First-principles data

## gamma-Nb4N3 (space group I4/mmm)
rev-vdW-DF2 results
remark: not checked against measurements
ΔH_f(298 K) from Nb(s) and N₂(g, 1 bar), harmonic approximation: -1.137 eV per atom

## NbBr₄ (space group C2/m)
r2SCAN+rVV10//rev-vdW-DF2 results
remark: not checked against measurements
ΔH_f(298 K) from Nb(s) and Br₂(g, 1 bar), harmonic approximation: -1.289 eV per atom

## CoB (space group Pnma)
optB88-vdW//rev-vdW-DF2 results
remark: not checked against measurements
heat of formation at 298 K from harmonic phonons: -0.356 eV per atom

## Mo₂N (space group I4₁/amd)
r2SCAN+rVV10//rev-vdW-DF2 results
remark: not checked against measurements; has imaginary modes
ΔH_f(298 K) from Mo(s) and N₂(g, 1 bar), harmonic approximation: -0.372 eV per atom